DFT results

1. Rh$_2$BaGe$_2$ in No. 139: DFT-r2SCAN density 7.58 g/cm³, energy above competing phases -102 meV/atom, cohesive energy 4.96 eV/atom, states at Fermi level 0.22 per eV per atom
2. PtPdFe$_2$ in No. 123: DFT-r2SCAN density 12.43 g/cm³, energy above competing phases 1 meV/atom, cohesive energy 5.02 eV/atom, states at Fermi level 0.61 per eV per atom
3. AlB2-type HfB$_2$: DFT-r2SCAN density 11.20 g/cm³, energy above competing phases -273 meV/atom, cohesive energy 7.34 eV/atom, states at Fermi level 0.09 per eV per atom [expt.: density = 11.1 g/cm³, cohesive energy = 494 kcal/mol (derived from formation enthalpy at 298 K)]
4. HfOS in R-3m: r2SCAN+rVV10 density 7.61 g/cm³, energy above competing phases 70 meV/atom, cohesive energy 6.99 eV/atom
5. Sc$_4$SiSe$_3$ in No. 139: DFT-r2SCAN density 4.52 g/cm³, energy above competing phases 2 meV/atom, cohesive energy 5.16 eV/atom, states at Fermi level 0.41 per eV per atom
6. LiGa3 in P42/mnm: DFT-PBEsol density 5.23 g/cm³, energy above competing phases 213 meV/atom, states at Fermi level 0.38 per eV per atom
7. CuHg in P213: DFT-r2SCAN density 13.09 g/cm³, energy above competing phases 214 meV/atom, cohesive energy 1.97 eV/atom, states at Fermi level 0.29 per eV per atom
8. VAlO$_3$ in No. 161: r2SCAN+U density 4.48 g/cm³, energy above competing phases 42 meV/atom
9. Fe$_2$CoS$_3$ in No. 59: DFT-r2SCAN density 3.88 g/cm³, energy above competing phases 34 meV/atom, cohesive energy 4.32 eV/atom
10. Hg$_3$SbO$_2$F$_6$ in No. 166: r2SCAN+rVV10 density 7.60 g/cm³, energy above competing phases 105 meV/atom, cohesive energy 2.93 eV/atom, states at Fermi level 0.10 per eV per atom
11. V4S7 in P-3: DFT-r2SCAN density 3.63 g/cm³, energy above competing phases 25 meV/atom, cohesive energy 4.69 eV/atom
12. Al$_6$Ba$_4$O$_{13}$ in No. 217: DFT-r2SCAN density 3.77 g/cm³, energy above competing phases 27 meV/atom, cohesive energy 6.16 eV/atom